Relaxed structures from a DFT study of an adlayer of C2H5 on Al-terminated Ni2Al3(10-11)

They can include metastable forms and reference structures, such as a clean host or a free molecule. Learned potentials proposed many of the starting structures, and made any amorphous part.

A slab (Al60C20H50Ni30), relaxed in rev-vdW-DF2 with the first 50 atoms held:
160
Lattice="11.7163 0 0 -5.5533 10.3166 0 0 0 25" pbc="T T F"
Al 5.361 1.13 6
Al 1.908 3.193 6
Al -1.546 5.256 6
Al 6.716 7.32 6
Al 3.262 9.383 6
Al 2.685 0.572 6.107
Al 8.154 1.882 6.054
Al -0.769 2.635 6.107
Al 4.7 3.946 6.054
Al 7.493 4.698 6.107
Al 1.246 6.009 6.054
Al 4.039 6.762 6.107
Al -2.208 8.072 6.054
Al 0.585 8.825 6.107
Al 6.055 10.136 6.054
Ni 9.837 0.777 7.418
Ni 6.383 2.841 7.418
Ni 2.929 4.904 7.418
Ni -0.524 6.967 7.418
Ni -3.978 9.031 7.418
Ni 7.162 0.221 7.528
Ni 3.708 2.284 7.528
Ni 0.254 4.348 7.528
Ni -3.2 6.411 7.528
Ni 5.063 8.474 7.528
Al 2.598 0.427 8.839
Al -0.856 2.49 8.839
Al 7.407 4.553 8.839
Al 3.953 6.617 8.839
Al 0.499 8.68 8.839
Al 5.391 1.179 8.892
Al 8.184 1.932 8.946
Al 1.937 3.243 8.892
Al 4.73 3.995 8.946
Al -1.517 5.306 8.892
Al 1.276 6.059 8.946
Al 6.746 7.369 8.892
Al -2.178 8.122 8.946
Al 3.292 9.433 8.892
Al 6.085 10.185 8.946
Ni 7.074 0.074 10.257
Ni 3.62 2.138 10.257
Ni 0.166 4.201 10.257
Ni -3.287 6.264 10.257
Ni 4.975 8.328 10.257
Ni 0.945 1.582 10.366
Ni 9.207 3.645 10.366
Ni 5.753 5.708 10.366
Ni 2.299 7.771 10.366
Ni -1.155 9.835 10.366
Al 5.464 1.278 11.626
Al 1.989 3.347 11.644
Al -1.452 5.419 11.617
Al 6.815 7.466 11.643
Al 3.348 9.551 11.621
Al 8.112 1.811 11.708
Al 4.651 3.868 11.73
Al 1.201 5.931 11.72
Al -2.26 8.004 11.709
Al 6.012 10.054 11.724
Al 2.646 0.514 11.79
Al -0.803 2.563 11.773
Al 7.455 4.637 11.787
Al 4.006 6.701 11.798
Al 0.541 8.75 11.768
Ni 9.913 0.898 13.236
Ni 0.847 1.415 13.206
Ni 9.115 3.478 13.182
Ni 5.651 5.518 13.226
Ni -0.465 7.081 13.237
Ni 2.188 7.6 13.206
Ni -1.256 9.668 13.178
Ni 6.463 2.954 13.253
Ni 2.996 5.042 13.266
Ni -3.912 9.149 13.256
Al 5.273 1.214 14.184
Al 1.999 3.184 14.21
Al -1.531 5.28 14.182
Al 6.624 7.41 14.214
Al 3.408 9.336 14.18
Al 0.596 8.811 14.624
Al 2.653 0.496 14.716
Al 8.069 1.757 14.658
Al -0.795 2.623 14.662
Al 4.606 3.821 14.749
Al 7.465 4.687 14.679
Al 1.183 5.888 14.721
Al 4.05 6.743 14.721
Al -2.257 7.945 14.686
Al 5.997 10.077 14.781
H 6.006 0.25 16.424
H -2.527 5.384 16.399
H 8.255 0.089 16.462
H 4.092 1.508 16.502
H 0.764 3.371 16.481
C 8.297 4.739 16.546
H -0.469 5.251 16.455
H -3.761 7.277 16.506
C 0.335 9.468 16.524
C 3.044 1.175 16.607
C 8.36 1.188 16.571
H 2.499 2.137 16.596
C -0.119 2.708 16.582
H 8.72 3.72 16.575
C 0.42 5.897 16.609
H -0.018 6.909 16.628
C -2.872 7.933 16.614
H 4.657 9.084 16.563
H -0.755 9.338 16.623
H 9.45 1.314 16.662
H 0.317 1.7 16.667
H 6.051 3.337 16.674
C 5.13 3.944 16.685
H 5.489 4.985 16.721
H 3.181 5.649 16.711
C 3.555 6.685 16.673
H 2.644 7.305 16.674
H 6.295 8.582 16.729
H -3.317 8.937 16.682
C 5.672 9.494 16.711
H 6.586 1.567 17.826
C 1.013 9.029 17.823
H 2.11 9.093 17.784
C 7.684 1.623 17.87
C -0.815 3.054 17.899
H 3.307 3.858 17.941
H -1.22 4.072 17.911
C 7.723 5.08 17.923
H 5.415 6.809 17.875
C -2.193 7.603 17.942
C 2.903 0.559 18.007
C 4.385 3.646 17.989
H 1.431 4.557 18.026
C 0.995 5.565 17.986
H 7.297 6.091 17.966
H -1.785 6.586 17.968
C 4.331 6.967 17.963
H 10.075 2.377 18.127
H 7.938 2.653 18.136
H 0.763 7.997 18.083
H -3.461 10.148 18.106
C 5.697 10.125 18.111
H 0.282 0.595 18.248
H 6.934 4.39 18.229
H -1.366 8.282 18.168
H 3.828 0.046 18.302
H 4.491 2.594 18.28
H 1.779 6.262 18.295
H 4.187 8.001 18.3
H 10.276 0.251 18.36
H 8.001 0.992 18.718
H -0.106 2.977 18.741
H 8.512 5.034 18.693
H 0.687 9.657 18.669
H 2.721 1.346 18.758
H 4.792 4.241 18.824
H 0.209 5.602 18.76
H 3.976 6.319 18.781
H -2.907 7.69 18.78
H 5.901 9.357 18.877

A slab (Al60C20H50Ni30), relaxed in rev-vdW-DF2 with the first 50 atoms held:
160
Lattice="11.7163 0 0 -5.5533 10.3166 0 0 0 25" pbc="T T F"
Al 5.361 1.13 6
Al 1.908 3.193 6
Al -1.546 5.256 6
Al 6.716 7.32 6
Al 3.262 9.383 6
Al 2.685 0.572 6.107
Al 8.154 1.882 6.054
Al -0.769 2.635 6.107
Al 4.7 3.946 6.054
Al 7.493 4.698 6.107
Al 1.246 6.009 6.054
Al 4.039 6.762 6.107
Al -2.208 8.072 6.054
Al 0.585 8.825 6.107
Al 6.055 10.136 6.054
Ni 9.837 0.777 7.418
Ni 6.383 2.841 7.418
Ni 2.929 4.904 7.418
Ni -0.524 6.967 7.418
Ni -3.978 9.031 7.418
Ni 7.162 0.221 7.528
Ni 3.708 2.284 7.528
Ni 0.254 4.348 7.528
Ni -3.2 6.411 7.528
Ni 5.063 8.474 7.528
Al 2.598 0.427 8.839
Al -0.856 2.49 8.839
Al 7.407 4.553 8.839
Al 3.953 6.617 8.839
Al 0.499 8.68 8.839
Al 5.391 1.179 8.892
Al 8.184 1.932 8.946
Al 1.937 3.243 8.892
Al 4.73 3.995 8.946
Al -1.517 5.306 8.892
Al 1.276 6.059 8.946
Al 6.746 7.369 8.892
Al -2.178 8.122 8.946
Al 3.292 9.433 8.892
Al 6.085 10.185 8.946
Ni 7.074 0.074 10.257
Ni 3.62 2.138 10.257
Ni 0.166 4.201 10.257
Ni -3.287 6.264 10.257
Ni 4.975 8.328 10.257
Ni 0.945 1.582 10.366
Ni 9.207 3.645 10.366
Ni 5.753 5.708 10.366
Ni 2.299 7.771 10.366
Ni -1.155 9.835 10.366
Al 5.465 1.274 11.634
Al 1.989 3.349 11.638
Al -1.454 5.422 11.617
Al 6.808 7.472 11.641
Al 3.359 9.544 11.618
Al 8.11 1.809 11.71
Al 4.655 3.865 11.727
Al 1.202 5.931 11.714
Al -2.261 8.004 11.719
Al 6.016 10.055 11.721
Al 2.647 0.515 11.802
Al -0.804 2.561 11.772
Al 7.458 4.641 11.785
Al 4.007 6.699 11.789
Al 0.536 8.759 11.771
Ni 9.901 0.899 13.237
Ni 0.835 1.405 13.209
Ni 9.12 3.482 13.177
Ni 5.653 5.521 13.228
Ni -0.449 7.084 13.234
Ni 2.195 7.612 13.177
Ni -1.263 9.669 13.202
Ni 6.461 2.968 13.251
Ni 3.002 5.024 13.265
Ni -3.911 9.146 13.271
Al 5.241 1.236 14.192
Al 2.018 3.156 14.203
Al -1.514 5.277 14.18
Al 6.727 7.349 14.216
Al 3.292 9.398 14.181
Al 0.589 8.816 14.647
Al 8.051 1.79 14.663
Al -0.788 2.622 14.663
Al 7.489 4.689 14.679
Al 1.212 5.891 14.682
Al 4.039 6.721 14.667
Al -2.225 7.929 14.711
Al 5.925 10.029 14.73
Al 2.611 0.501 14.762
Al 4.607 3.822 14.762
H 6.071 0.255 16.433
H -2.499 5.445 16.378
H 3.861 8.482 16.432
H 8.28 0.164 16.482
H 0.82 3.335 16.461
C 8.336 4.787 16.54
H -0.355 5.291 16.475
C 3.708 7.39 16.548
C 8.372 1.264 16.581
H 2.796 2.24 16.562
C -0.097 2.721 16.578
H 6.128 3.467 16.621
H 8.77 3.776 16.598
C 0.556 5.911 16.588
H 2.614 7.286 16.609
H -3.675 7.429 16.618
H 6.104 8.47 16.625
C 0.377 9.479 16.559
H 4.106 1.127 16.672
C 3 1.159 16.678
H 9.462 1.4 16.662
H 0.291 1.696 16.68
C 5.159 3.993 16.683
H 5.432 5.059 16.743
H 0.144 6.931 16.657
C -2.699 7.947 16.674
H -2.994 9.003 16.75
H -0.712 9.37 16.678
C 6.097 9.574 16.7
H -4.561 9.813 16.855
H 2.148 9.203 17.844
H 6.609 1.599 17.855
C 7.704 1.692 17.885
C -0.768 3.132 17.892
H -1.113 4.173 17.889
H 1.642 4.517 17.884
C 7.747 5.159 17.902
C 1.227 5.534 17.905
H 7.307 6.165 17.914
C 4.33 6.965 17.875
H 5.426 7.059 17.88
C 1.06 9.065 17.865
H 4.281 9.763 17.946
C 4.504 3.574 17.998
H 3.426 3.78 18.041
H -1.589 6.562 17.992
C -2.022 7.57 17.991
C 5.359 9.96 17.982
C 2.529 0.773 18.087
H 10.078 2.514 18.132
H 7.927 2.732 18.14
H 4.093 5.928 18.12
H 0.88 8.015 18.115
H 11.03 0.704 18.227
H 1.47 1.009 18.249
H 4.634 2.501 18.179
H 6.964 4.468 18.221
H 2.046 6.208 18.167
H -1.22 8.266 18.256
H -2.882 10.029 18.332
H 8.056 1.078 18.732
H -0.06 3.03 18.733
H 8.529 5.14 18.68
H 0.511 5.568 18.745
H 3.952 7.588 18.704
H 0.674 9.663 18.708
H 3.092 1.345 18.843
H -2.751 7.609 18.82
H 5.766 9.394 18.838
H 4.965 4.092 18.858

A slab (Al60C20H50Ni30), relaxed in rev-vdW-DF2 with the first 50 atoms held:
160
Lattice="11.7163 0 0 -5.5533 10.3166 0 0 0 25" pbc="T T F"
Al 5.361 1.13 6
Al 1.908 3.193 6
Al -1.546 5.256 6
Al 6.716 7.32 6
Al 3.262 9.383 6
Al 2.685 0.572 6.107
Al 8.154 1.882 6.054
Al -0.769 2.635 6.107
Al 4.7 3.946 6.054
Al 7.493 4.698 6.107
Al 1.246 6.009 6.054
Al 4.039 6.762 6.107
Al -2.208 8.072 6.054
Al 0.585 8.825 6.107
Al 6.055 10.136 6.054
Ni 9.837 0.777 7.418
Ni 6.383 2.841 7.418
Ni 2.929 4.904 7.418
Ni -0.524 6.967 7.418
Ni -3.978 9.031 7.418
Ni 7.162 0.221 7.528
Ni 3.708 2.284 7.528
Ni 0.254 4.348 7.528
Ni -3.2 6.411 7.528
Ni 5.063 8.474 7.528
Al 2.598 0.427 8.839
Al -0.856 2.49 8.839
Al 7.407 4.553 8.839
Al 3.953 6.617 8.839
Al 0.499 8.68 8.839
Al 5.391 1.179 8.892
Al 8.184 1.932 8.946
Al 1.937 3.243 8.892
Al 4.73 3.995 8.946
Al -1.517 5.306 8.892
Al 1.276 6.059 8.946
Al 6.746 7.369 8.892
Al -2.178 8.122 8.946
Al 3.292 9.433 8.892
Al 6.085 10.185 8.946
Ni 7.074 0.074 10.257
Ni 3.62 2.138 10.257
Ni 0.166 4.201 10.257
Ni -3.287 6.264 10.257
Ni 4.975 8.328 10.257
Ni 0.945 1.582 10.366
Ni 9.207 3.645 10.366
Ni 5.753 5.708 10.366
Ni 2.299 7.771 10.366
Ni -1.155 9.835 10.366
Al 5.458 1.274 11.638
Al 1.998 3.342 11.641
Al -1.448 5.415 11.617
Al 6.817 7.472 11.635
Al 3.34 9.549 11.633
Al 8.11 1.811 11.713
Al 4.651 3.867 11.729
Al 1.201 5.929 11.718
Al -2.257 8.001 11.706
Al 6.01 10.057 11.728
Al 2.641 0.508 11.777
Al -0.805 2.569 11.78
Al 7.45 4.642 11.791
Al 4.008 6.698 11.794
Al 0.543 8.745 11.758
Ni 9.924 0.899 13.248
Ni 0.846 1.423 13.209
Ni 9.101 3.486 13.183
Ni 5.639 5.517 13.234
Ni -0.471 7.084 13.229
Ni 2.202 7.599 13.19
Ni -3.898 9.154 13.247
Ni -1.239 9.668 13.169
Ni 6.456 2.958 13.259
Ni 2.989 5.042 13.265
Al 5.319 1.197 14.208
Al 1.913 3.231 14.209
Al -1.577 5.309 14.183
Al 6.632 7.41 14.206
Al 3.47 9.313 14.189
Al 0.632 8.796 14.593
Al 2.73 0.553 14.65
Al 8.073 1.758 14.665
Al -0.836 2.643 14.674
Al 4.563 3.803 14.741
Al 7.432 4.682 14.693
Al 1.164 5.896 14.714
Al 4.046 6.738 14.729
Al -2.267 7.965 14.702
Al 6.066 10.069 14.797
H 5.981 0.205 16.395
H -0.505 5.214 16.422
H -2.611 5.385 16.436
H 8.213 0.092 16.46
H 2.589 2.207 16.508
H -3.804 7.341 16.528
C 0.356 9.418 16.49
C 2.638 1.105 16.597
C 8.333 1.188 16.584
C -0.269 2.718 16.619
H 0.679 3.285 16.552
H 8.632 3.725 16.618
C 8.211 4.743 16.573
C 0.371 5.876 16.589
H -0.079 6.881 16.62
H 2.567 7.319 16.607
C -2.887 7.957 16.635
H 5.927 8.461 16.641
H -0.731 9.249 16.563
H 9.421 1.302 16.701
H 0.061 1.673 16.696
H 5.823 3.164 16.732
C 5.002 3.9 16.7
H 5.515 4.875 16.709
H 3.166 5.687 16.746
C 3.5 6.734 16.666
H -3.289 8.979 16.724
H 1.608 0.812 16.831
C 5.76 9.549 16.753
H 4.658 9.631 16.772
H 4.535 1.127 17.696
C 3.503 0.774 17.807
H 6.548 1.514 17.835
C 1.008 9.008 17.809
H 2.1 9.127 17.812
C 7.641 1.614 17.878
C -0.941 3.075 17.946
H 3.167 3.403 17.861
C 7.607 5.1 17.934
H 7.173 6.11 17.95
C -2.206 7.57 17.949
C 4.182 3.795 17.997
H -1.375 4.082 17.962
H 1.401 4.531 17.989
C 0.951 5.532 17.96
H -1.86 6.53 17.955
H 5.253 6.786 18.012
C 4.208 7.123 17.961
H -2.01 10.018 18.011
H 7.853 2.655 18.133
H 0.801 7.964 18.058
H 4.206 8.207 18.108
C 6.278 9.934 18.145
H 9.977 2.373 18.209
H 6.818 4.407 18.238
H -1.329 8.187 18.171
H 1.73 6.233 18.272
H -4.379 9.681 18.285
H -0.003 0.683 18.383
H 4.081 4.766 18.489
H 0.616 9.617 18.642
H 7.984 1.003 18.731
H 3.09 1.253 18.711
H 4.679 3.134 18.724
H 8.38 5.074 18.72
H 0.168 5.559 18.737
H -0.203 3.031 18.765
H 3.688 6.695 18.837
H -2.9 7.686 18.8
H 5.724 9.379 18.922

A slab (Al60C20H50Ni30), relaxed in rev-vdW-DF2 with the first 50 atoms held:
160
Lattice="11.7163 0 0 -5.5533 10.3166 0 0 0 25" pbc="T T F"
Al 5.361 1.13 6
Al 1.908 3.193 6
Al -1.546 5.256 6
Al 6.716 7.32 6
Al 3.262 9.383 6
Al 2.685 0.572 6.107
Al 8.154 1.882 6.054
Al -0.769 2.635 6.107
Al 4.7 3.946 6.054
Al 7.493 4.698 6.107
Al 1.246 6.009 6.054
Al 4.039 6.762 6.107
Al -2.208 8.072 6.054
Al 0.585 8.825 6.107
Al 6.055 10.136 6.054
Ni 9.837 0.777 7.418
Ni 6.383 2.841 7.418
Ni 2.929 4.904 7.418
Ni -0.524 6.967 7.418
Ni -3.978 9.031 7.418
Ni 7.162 0.221 7.528
Ni 3.708 2.284 7.528
Ni 0.254 4.348 7.528
Ni -3.2 6.411 7.528
Ni 5.063 8.474 7.528
Al 2.598 0.427 8.839
Al -0.856 2.49 8.839
Al 7.407 4.553 8.839
Al 3.953 6.617 8.839
Al 0.499 8.68 8.839
Al 5.391 1.179 8.892
Al 8.184 1.932 8.946
Al 1.937 3.243 8.892
Al 4.73 3.995 8.946
Al -1.517 5.306 8.892
Al 1.276 6.059 8.946
Al 6.746 7.369 8.892
Al -2.178 8.122 8.946
Al 3.292 9.433 8.892
Al 6.085 10.185 8.946
Ni 7.074 0.074 10.257
Ni 3.62 2.138 10.257
Ni 0.166 4.201 10.257
Ni -3.287 6.264 10.257
Ni 4.975 8.328 10.257
Ni 0.945 1.582 10.366
Ni 9.207 3.645 10.366
Ni 5.753 5.708 10.366
Ni 2.299 7.771 10.366
Ni -1.155 9.835 10.366
Al 5.452 1.295 11.616
Al 2.009 3.344 11.623
Al 6.812 7.482 11.62
Al 3.357 9.535 11.644
Al 8.118 1.804 11.727
Al 4.662 3.869 11.699
Al -1.47 5.406 11.651
Al 1.197 5.936 11.705
Al -2.256 7.993 11.717
Al 6.001 10.069 11.729
Al 2.638 0.501 11.778
Al -0.801 2.582 11.815
Al 7.459 4.629 11.779
Al 4.007 6.702 11.774
Al 0.549 8.767 11.787
Ni 0.844 1.405 13.223
Ni 6.447 2.959 13.231
Ni 9.092 3.475 13.226
Ni 3.018 5.014 13.214
Ni 5.652 5.544 13.178
Ni 2.208 7.607 13.181
Ni -3.909 9.145 13.248
Ni -1.252 9.65 13.19
Ni 9.909 0.91 13.286
Ni -0.468 7.091 13.258
Al 5.463 1.094 14.175
Al 1.852 3.257 14.186
Al -1.465 5.243 14.229
Al 6.697 7.362 14.184
Al 3.238 9.44 14.216
Al 2.749 0.539 14.635
Al 4.593 3.829 14.649
Al 1.198 5.872 14.613
Al 7.441 4.697 14.666
Al 3.984 6.735 14.675
Al -2.268 7.938 14.733
Al 0.592 8.745 14.703
Al 6.015 10.008 14.74
Al 8.027 1.795 14.753
Al -0.824 2.617 14.78
H 4.751 2.16 16.433
H 5.63 7.381 16.449
H 5.917 0.15 16.476
H 2.464 2.144 16.506
H -2.754 5.448 16.515
H -3.91 7.358 16.47
C 2.563 1.045 16.578
C 4.853 3.256 16.559
H 0.52 3.62 16.635
C 8.062 4.811 16.599
H 5.133 5.728 16.606
C 1.332 5.944 16.594
C 4.726 6.75 16.568
C -3.01 7.985 16.637
H -3.427 9.003 16.629
H 4.567 9.245 16.562
C 0.281 9.369 16.612
H 8.276 0.303 16.677
H 1.522 0.695 16.666
C 8.187 1.403 16.732
C -0.228 2.818 16.739
H 5.941 3.383 16.673
H 8.47 3.794 16.706
H -0.805 9.207 16.708
C 5.437 9.919 16.684
H 10.522 0.587 16.773
H 0.379 1.913 16.828
H 1.904 6.846 16.846
H 9.224 1.735 16.879
H -0.702 5.211 16.898
H 1.93 5.096 16.963
H -0.522 6.952 16.963
C -0.033 6.015 17.242
H 3.056 3.533 17.8
C 4.147 3.668 17.848
C 3.251 0.709 17.898
H 4.328 0.917 17.905
C 7.333 5.195 17.891
H 7.013 6.243 17.902
C 4.108 7.1 17.923
C 0.965 9.029 17.936
H 2.038 9.257 17.92
H 6.359 1.516 17.97
C 7.428 1.757 18.011
C -2.492 7.672 18.045
H 3.712 8.123 17.954
C 6.099 9.607 18.026
C -0.933 2.993 18.094
H -1.735 3.744 18.094
H 6.441 4.59 18.074
H 4.323 4.716 18.1
H 6.554 8.609 18.059
H 3.283 6.432 18.195
H -2.289 6.608 18.191
H 0.862 7.976 18.214
H -2.429 9.977 18.168
H 0.719 0.014 18.29
H 7.509 2.818 18.263
H -0.012 5.955 18.346
H -1.567 8.205 18.296
H 10.351 2.049 18.457
H 2.804 1.301 18.716
H 4.507 3.074 18.706
H 4.865 7.025 18.722
H 7.995 5.054 18.764
H -3.241 7.959 18.805
H 0.526 9.621 18.758
H 5.352 9.649 18.838
H 7.851 1.201 18.866
H -0.196 3.311 18.854

A slab (Al60C22H55Ni30), relaxed in rev-vdW-DF2 with the first 50 atoms held:
167
Lattice="11.7163 0 0 -5.5533 10.3166 0 0 0 25" pbc="T T F"
Al 5.361 1.13 6
Al 1.908 3.193 6
Al -1.546 5.256 6
Al 6.716 7.32 6
Al 3.262 9.383 6
Al 2.685 0.572 6.107
Al 8.154 1.882 6.054
Al -0.769 2.635 6.107
Al 4.7 3.946 6.054
Al 7.493 4.698 6.107
Al 1.246 6.009 6.054
Al 4.039 6.762 6.107
Al -2.208 8.072 6.054
Al 0.585 8.825 6.107
Al 6.055 10.136 6.054
Ni 9.837 0.777 7.418
Ni 6.383 2.841 7.418
Ni 2.929 4.904 7.418
Ni -0.524 6.967 7.418
Ni -3.978 9.031 7.418
Ni 7.162 0.221 7.528
Ni 3.708 2.284 7.528
Ni 0.254 4.348 7.528
Ni -3.2 6.411 7.528
Ni 5.063 8.474 7.528
Al 2.598 0.427 8.839
Al -0.856 2.49 8.839
Al 7.407 4.553 8.839
Al 3.953 6.617 8.839
Al 0.499 8.68 8.839
Al 5.391 1.179 8.892
Al 8.184 1.932 8.946
Al 1.937 3.243 8.892
Al 4.73 3.995 8.946
Al -1.517 5.306 8.892
Al 1.276 6.059 8.946
Al 6.746 7.369 8.892
Al -2.178 8.122 8.946
Al 3.292 9.433 8.892
Al 6.085 10.185 8.946
Ni 7.074 0.074 10.257
Ni 3.62 2.138 10.257
Ni 0.166 4.201 10.257
Ni -3.287 6.264 10.257
Ni 4.975 8.328 10.257
Ni 0.945 1.582 10.366
Ni 9.207 3.645 10.366
Ni 5.753 5.708 10.366
Ni 2.299 7.771 10.366
Ni -1.155 9.835 10.366
Al 5.449 1.299 11.61
Al 2.004 3.333 11.633
Al -1.468 5.413 11.622
Al 6.832 7.467 11.628
Al 2.625 0.49 11.719
Al 8.137 1.768 11.72
Al 4.661 3.866 11.704
Al 1.19 5.935 11.725
Al -2.257 8 11.685
Al 5.962 10.068 11.726
Al -0.822 2.553 11.787
Al 7.455 4.613 11.751
Al 3.981 6.673 11.76
Al 0.542 8.746 11.771
Al 3.306 9.473 11.857
Ni -1.249 9.688 13.115
Ni 0.872 1.456 13.155
Ni 6.47 2.951 13.222
Ni 9.101 3.476 13.172
Ni 2.99 4.986 13.202
Ni 5.683 5.545 13.166
Ni -0.502 7.087 13.239
Ni 2.179 7.627 13.225
Ni -3.906 9.174 13.197
Ni 9.901 0.867 13.335
Al 5.519 1.079 14.163
Al 1.817 3.301 14.2
Al -1.443 5.234 14.181
Al 6.443 7.546 14.168
Al 2.79 0.609 14.527
Al 7.478 4.699 14.618
Al 3.979 6.665 14.588
Al -2.313 7.991 14.638
Al -0.848 2.616 14.698
Al 4.644 3.868 14.677
Al 1.21 5.946 14.733
Al 0.5 8.751 14.694
Al 3.456 9.314 14.659
Al 8.055 1.768 14.761
Al 6.165 10.162 14.769
H 2.752 2.414 16.327
H 9.258 4.262 16.269
H -2.795 5.961 16.292
H 7.62 7.526 16.274
C 2.716 1.31 16.423
H 5.093 2.21 16.419
C 8.433 4.983 16.41
H -1.213 9.478 16.386
H 5.747 0.161 16.483
H 1.648 1.079 16.503
H 0.718 3.545 16.465
H -0.354 5.313 16.534
C 3.972 6.274 16.531
C -3.154 8.075 16.489
H 2.198 8.216 16.499
H -3.503 9.12 16.491
C -0.125 9.412 16.539
C -0.152 2.875 16.603
C 5.087 3.308 16.571
H 6.166 3.537 16.582
C 0.51 5.997 16.637
H 0.034 6.989 16.635
C 2.851 9.094 16.612
H 2.15 9.932 16.624
H 0.287 1.878 16.651
H 3.602 5.256 16.683
H 5.473 9.052 16.718
H 10.534 0.37 16.79
H 9.173 1.138 16.843
C 8.31 1.813 16.773
H 6.02 5.685 16.805
C 5.886 10.066 16.763
H 8.764 2.798 16.882
H 5.792 7.418 16.896
H 3.237 6.912 17.008
C 5.332 6.456 17.161
C 3.329 0.913 17.756
H 4.409 1.063 17.814
C 4.491 3.609 17.949
C 7.95 4.859 17.866
H -2.049 6.818 17.944
C -2.701 7.7 17.903
C 7.461 1.577 18.026
H 6.537 2.156 18.041
C -0.728 3.15 17.991
H 3.393 3.558 17.961
H 7.313 3.987 18.031
H 1.694 4.781 18.032
C 1.161 5.742 17.995
C 0.136 8.949 17.974
C 3.492 9.033 18.008
H -2.419 10.181 17.974
H -1.185 4.142 18.078
H 4.389 8.416 18.083
C -5.171 10.209 18.137
H 7.178 0.532 18.166
H 7.391 5.734 18.194
H -0.226 7.94 18.174
H 1.19 8.952 18.23
H 0.768 0.899 18.339
H 10.239 2.405 18.286
H 4.771 4.597 18.316
H 5.322 6.419 18.266
H 1.886 6.519 18.265
H -4.351 9.504 18.294
H -2.156 8.513 18.383
H 3.756 10.03 18.38
H 2.871 1.492 18.575
H 8.803 4.762 18.555
H -3.568 7.496 18.551
H 4.846 2.894 18.707
H 0.079 3.109 18.743
H 2.789 8.611 18.747
H -0.361 9.618 18.696
H 0.404 5.722 18.798
H 8.033 1.864 18.928
H 5.803 10.003 18.927
